Compound & Symmetry & System & Functional & Remark & Result \\
\hline
Q³ α-cristobalite SiO2(101) surface (4.9 SiOH nm⁻²) & - & band of the O-H stretch of weakly hydrogen-bonded OH bonded to In and Si (one mode per cell) at the reacting site after the step O-SiMe3* + InMe3 → O-InMe2* + SiMe4 (earlier: SiMe3(NMe2) binds at O-H and loses NMe2 as HNMe2), 1.6 nm² supercell & DFT (PBEsol) & such values missed their lab check in r2SCAN+rVV10; another conformer than in r2SCAN+rVV10; the product may have lower forms & harm. freq. 3384 cm⁻¹ \\
bare Ni(111) surface & - & ordered monolayer of the phosphonic acid C18H39O3P (R-PO(OH)2 → RPO3* + H2, R = octadecyl), molecular coverage 4.81 nm⁻², 1 per periodic cell & r²SCAN+rVV10 on rev-vdW-DF2 geometries & this kind of calculation missed its lab check; such changes were mostly too negative & work function shift ΔΦ on coating -0.98 eV \\
Al2O3(0001) (α phase, clean surface) & - & etch step *AlBr2 + HBr(g) → *AlBr2-Br + H (on 1 O) (HBr splitting its H-Br bond; once the site has reacted with 2 HBr), 1.37 nm² supercell & r²SCAN+rVV10 & the reference surface relaxed to a lower form; the site starts with other ligands than the equation's; charges from the smooth valence density & q_Bader summed over the atoms from the gas (adsorbed product state) 0.00 e \\
rearranged form of fluorinated monoclinic HfO2(-111), with F, then modified (O replaced by 2 F: 1.5 per nm²) & - & recoil ejection of HfF5 from the surface, outward-normal kick to the whole HfF5 group incl. shared ligands, 2 Hf-O, 1 Hf-F and 5 F-Hf bonds to the surface, Hf 3.77 Å below the highest atom, 1.31 nm² cell, 0 K & r²SCAN molecular dynamics & not checked against measurements; may be off, as the trajectory didn't conserve energy well; it passes close to another atom; a weaker kick sends it skimming sideways, and might free it in the end; the threshold for a recoil of one of its atoms alone could be quite different & Eth for ejection of Hf as HfF4 13.3 eV \\
gaseous GaEtCl2 & - & name: dichloro(ethyl)gallium & binary-encounter-Bethe (BEB) theory on G0W0 levels//ωB97X-D3(BJ) & not checked against measurements & total ionisation cross section σ_ion for 100 eV electrons 14.8 Å²; total ionisation cross section σ_ion for 200 eV electrons 11.8 Å²; total ionisation cross section σ_ion for 500 eV electrons 7.10 Å²; total ionisation cross section σ_ion for 1000 eV electrons 4.39 Å² \\
amorphous Ga-Zn-O with Ga:Zn = 1:1 & - & Ga atom (with a share of the trapped electrons; neighbours O at 1.88, 1.90 and 1.99 Å; nearest metal Zn at 2.34 Å; 4.6 Å from the defect) at interstitial H (charge -1; as a hydroxyl; nearest metals Zn at 2.5 Å, Zn at 2.6 Å, Zn at 3.0 Å, Ga at 3.0 Å and Zn at 3.2 Å) & HSE06 on r²SCAN geometries & such values missed their lab check; a learned potential made the glass; metals trap two of the electrons & nuclear quadrupole coupling constant C_Q of ⁷¹Ga -34.0 MHz; EFG asymmetry parameter η 0.51 \\
aniline adsorbed on Si(111), with one OH on each top Si atom & - & molecular adsorption, coverage 0.87 nm⁻² & RPBE-D3//r²SCAN+rVV10 & not checked against measurements; an idealized termination & binding energy to the surface (negative if bound) -0.79 eV \\
2H-aluminum nitride & - & V_N–B_Al complex, charge +2, spin 1/2, about Cs symmetry, nucleus: Al with 4 N at 1.88 to 1.98 Å, 3.09 Å from the atom with the most spin & PBEsol on HSE06 geometries & - & e²qQ/h of ²⁷Al 4.35 MHz; site spin magnetisation (Voronoi-cell integration) 0.007 electrons \\
reaction Ti(N(CH3)2)4* → Ti(N(CH3)2)3* + N(CH3)2* on Si-terminated C54-TiSi2(111) precovered with 8.8 Si per nm² & - & 1.82 nm² surface supercell & harmonic transition-state theory on rev-vdW-DF2 & this method missed its lab check on clean surfaces' barriers; the barrier may be far too high, as the path may not begin at the reactant's lowest pose; the search may have missed a lower arrangement of the layer & log10 of the rate constant of the forward reaction in s⁻¹ at 200 °C 6.0; log10 of the reactive sticking probability at 300 °C -0.2 \\
As monovacancy near the interface of HfO2-capped, In-terminated InAs(001) & - & depth 1.9 Å into InAs from interface 1 (top cation-terminated InAs(001)/HfO2 interface), bonded to 4 In & HSE06 hybrid DFT & one site in one model & net spin moment, q = +2 1 Bohr magnetons; nearest In–In spacing across the vacancy for q = +2 4.57 Å; largest Hirshfeld atomic magnetic moment, on In, in charge state +2 0.46 Bohr magnetons \\
4H-silicon carbide & P63mc & point defect Sc_Si, 4H, Si(k) site, q = -1 & HSE06 (partly with r²SCAN force constants) + T-matrix & not checked against measurements; the defect's scattering is probably a little low; a charged defect's resonance can depend on the cell's size; from a small supercell, whose images affect the defect strongly & first (lowest) phonon-scattering resonance frequency, from phase shifts, whether sharp or broad 5.5 THz \\
HCOOH on fluorinated bixbyite Y2O3(111) (3.1 bridging F/nm²) & - & coverage 0.52 per nm², reacted: split into CHO2 (on Y) and H (on O), 1 O-H bond opened & ωB97M-V//r²SCAN+rVV10 & not checked against measurements; other products may be lower & reaction energy for chemisorption from the gas, with reaction at the surface (negative = exothermic) -2.76 eV \\
bare buckled-dimer Ge(100)-p(2×2) surface & - & band of the Mo-O stretch of O bonded to Mo (one mode per cell) at the reacting site before the step MoO2Cl* → MoO2* + Cl* (earlier: MoO2Cl2 dissociates at its bond to Cl), 1.3 nm² supercell & rev-vdW-DF2 & - & harm. freq. 939 cm⁻¹ \\
wurtzite gallium nitride & P63mc & Si_Ga–In_Ga complex, charge +1, atom: In with 4 N at 2.10 to 2.15 Å, part of the defect & PBEsol ΔSCF on r²SCAN geometries & such values missed their lab check, which had only other elements & In 3d binding energy minus that of indium substituting for gallium in charge state 0 0.49 eV \\
monoclinic zirconium dioxide & - & N_O–La_Zr complex, charge -1, spin 1/2, on the O site with 4 Zr at a mean 2.21 Å, about C1 symmetry, nucleus: O with 3 Zr at 2.05 to 2.13 Å, 2.83 Å from the atom with the most spin & HSE06 hybrid DFT & this charge is never the stable one & ¹⁷O principal hyperfine coupling constant (smallest in magnitude) -1.36 MHz; oxygen-17 hyperfine interaction tensor eigenvalue with the middle absolute value -1.50 MHz; ¹⁷O A-tensor eigenvalue of largest magnitude -8.73 MHz; core-polarisation term of the isotropic ¹⁷O HFCC 1.72 MHz \\
the reaction HCOOH* → HCOO* + H* on Ir(111) precovered with 7.8 Cl per nm² & - & 1.03 nm² cell & optB88-vdW//rev-vdW-DF2 & the same calculation in rev-vdW-DF2 missed its lab check on clean surfaces' barriers; the search may have missed a lower arrangement of the layer & activation energy (Ea) relative to the adsorbed reactant state 1.08 eV; reverse activation energy relative to the separately adsorbed products 0.98 eV; apparent activation barrier, referenced to the gas-phase reactant 0.72 eV \\
amorphous In-Zn-O with In:Zn = 1:1 & - & In atom (bonded to 5 O and 1 H; to 5 O without the defect; 2.07 Å from the defect) at an O vacancy holding two H (charge 0; as two H on metals; the missing O was bonded to 3 In and 1 Zn; nearest metals Zn at 1.9 Å, In at 2.1 Å, In at 2.2 Å, In at 2.8 Å and In at 3.0 Å) & r2SCAN meta-GGA & not checked against measurements; a learned potential made the glass; with the core hole its sign may differ & initial-state ΔBE(In 1s) vs. the In mean in the defect-free film -0.17 eV; defect-induced initial-state shift in the In 1s binding energy of the same atom -0.03 eV \\
cubic molybdenum (Mo) & Im-3m & interstitial H paired with Al substituting for Mo, 108-site supercell, pair separation 4.76 Å, 1 common host neighbor, H coordinated by 4 Mo & r2SCAN meta-GGA & not checked against measurements & binding energy Eb (positive values indicate an attractive interaction) 0.050 eV \\
clean Co(0001) surface & - & Zr atom (bonded to 4 Cl, and to 3 Co of the surface) of intact adsorbed ZrCl4, at a coverage of 1.19/nm² & RPBE ΔSCF on r²SCAN+rVV10 geometries & its lab check passed, but had no case like this; its calibration, in a metal, may not carry over; about the mean of a spin-split line; less sure for a transition metal in a compound & Zr 3d5/2 core-level binding energy relative to EF (calibrated against one experimental peak) 180.11 eV \\
Si0.5Ge0.5(100)-(2×1), with one H on each dimer atom & - & band of the bend of GeH bonded to three Si (2 modes per cell) at the reacting site after the step Si-H* + Hf(NEtMe)4 → Si-Hf(NEtMe)3* + HNEtMe, 1.2 nm² cell & DFT (PBEsol) & not checked against measurements; one random arrangement of the alloy; the product may have lower forms; rough, from few k-points & IR intensity per cell summed over both in-plane directions 450 km/mol \\
the reaction RhH(CO)4* → Rh(CO)4* + H* on Rh(111) precovered with 7.9 CO per nm² & - & 1.01 nm² cell & harmonic transition-state theory on rev-vdW-DF2 & this method missed its lab check on clean surfaces' barriers; a bond is so stretched that an adsorbate may be little more than its pieces; a ligand is bound by another atom than usual; a pose with a barely broken bond is lower; an adsorbed state may be short-lived; only an estimate, as no saddle converged; may be too fast, as any rise to the separated fragments isn't counted & log10 of the rate constant of the forward reaction in s⁻¹ at 200 °C 12.6; log10 of the rate constant of the forward reaction in s⁻¹ at 300 °C 12.9; log10 of the rate constant of the forward reaction in s⁻¹ at 400 °C 13.0 \\
amorphous Ga-Zn-O with Ga:Zn = 5:1 & - & O atom (bonded to 2 Ga and 1 Zn; 3.98 Å from the defect) at interstitial H (charge -1; as a hydroxyl; nearest metals Ga at 2.3 Å, Ga at 2.4 Å, Ga at 2.6 Å, Zn at 2.7 Å and Ga at 3.1 Å) & r2SCAN meta-GGA & such values missed their lab check; a learned potential made the glass; metals trap two of the electrons & ¹⁷O quadrupole coupling C_Q (eQV_zz/h) 5.41 MHz; EFG asymmetry parameter η 0.41 \\
reaction Ni(cyclo[CCHCHCHCH])(Cp)* → Ni(Cp)* + cyclo[CCHCHCHCH]* on Ni-terminated δ-Ni2Si(100) (axes b < a < c) & - & - & harmonic transition-state theory on rev-vdW-DF2 & this method missed its lab check on barriers; an adsorbate's ring lies on the surface, and has nearly left its metal & log10 of the rate constant of the forward reaction in s⁻¹ at 200 °C 7.0; log10 of the rate constant of the forward reaction in s⁻¹ at 300 °C 8.1; log10 of the rate constant of the forward reaction in s⁻¹ at 400 °C 8.8 \\
hexagonal tantalum disilicide (TaSi2) & P6222 & V_Si–N complex, N with 1 Si and 2 Ta neighbors, incl. Si vacancy formation, μ_N from NH3 with H2 as product, μ_Si from pure Si & r²SCAN+rVV10 on rescaled r²SCAN geometries & not checked against measurements & solution energy E_sol excluding zero-point energy 3.52 eV; energy of solution corrected for zero-point vibrations using r2SCAN frequencies 3.10 eV \\
H interstitial in amorphous Sn-Zn-O (Sn:Zn = 1:2) & - & average over 5 sites with 1 Sn and 1 Zn in the first cation shell of the hydroxyl O & HSE06 hybrid DFT & a learned potential made the glass; not checked against measurements & lowest barrier for a single proton hop to another O in the +1 charge state 0.76 eV \\
amorphous In-Ga-Zn-O (In:Ga:Zn = 2:1:3) & - & O atom (bonded to 1 In and 3 Zn at 1.93 to 2.23 Å), defect-free, melt-quenched sample 6 & r²SCAN with semicore states & such values missed their lab check; a learned potential made the glass & ¹⁷O quadrupole coupling C_Q (eQV_zz/h) -2.81 MHz \\
ZB indium phosphide & - & O_P–O_P complex, charge +1, spin 1/2, about Cs symmetry, nucleus: O with 4 In at 2.27 to 2.43 Å, part of the defect, 2.43 Å from the atom with the most spin & r²SCAN on HSE06 geometries & this charge is never the stable one; in a test radical the isotropic part was over 25% off the all-electron value & isotropic ¹⁷O HFCC -102 MHz; anisotropic ¹⁷O hyperfine coupling constant b (A∥ = a + 2b) -9.06 MHz \\
4H-SiC with SiO2 films on its polar faces (model 4) & - & C atom (bonded to 1 C at 1.64 Å and 3 Si at 1.90 to 1.92 Å; 3.2 Å from the defect's centre; 1.3 Å into the 4H-SiC from the interface at the Si face (0001) of 4H-SiC) at a regular C-C bond with added 2 H (charge +2; 0.1 Å into the 4H-SiC from the interface at the Si face (0001) of 4H-SiC) in a stack & r²SCAN ΔSCF on HSE06 geometries & atoms' shifts narrowly missed their lab check; one small model of the interface; a bond of the stack has broken; the named bond stays whole, and another breaks & C 1s core-level shift (CLS) referenced to the same atom in the defect-free cell 0.79 eV \\
zinc-blende gallium arsenide & F-43m & Be_Ga–As_Ga complex, charge 0, Cs symmetry, local vibrational mode: the 3rd highest of 3 & r2SCAN meta-GGA & - & fraction of the mode's kinetic energy localized on the defect's Be atom 0.93; fraction of the mode's kinetic energy on one As atom 2.30 Å from the defect Be atom 0.03; fraction of the mode's kinetic energy on one As atom 2.29 Å from the defect Be atom 0.02; tilt of the defect Be atom's oscillation direction away from ⟨110⟩ 13 ° \\
potassium interstitial in amorphous Ru80P20 & - & initial guess: largest voids, structure relaxed, mean across sites & r2SCAN meta-GGA & not checked against measurements; a learned potential made the glass; a lower path may be missing & E_sol at the saddle point of the easiest hop, referenced to bulk K 5.91 eV \\
gas-phase dissociative ionization e⁻ + GeCl2(NHMe2) → GeCl(NHMe2)⁺ + Cl + 2 e⁻ & - & - & CCSD(T)//ωB97X-D3(BJ) & not checked against measurements & minimum energy thermochemically required for the reaction at 0 K 10.21 eV \\
gas-phase silylation Sc(acac)3 + SiH4 → Sc(SiH3)(acac)2 + Hacac & - & Hacac: acetylacetone (enol), acac: acetylacetonate & ωB97X-D3(BJ) & - & r_Sc–Si (new bond in product 1) 2.71 Å; Sc–Si Mayer bond order in the first product (new bond) 0.84; Hirshfeld charge q(Sc) in the first product 0.51 e; H-O distance (new bond, second product) 1.01 Å; BO_Mayer(H–O) of the new bond in product 2 0.86 \\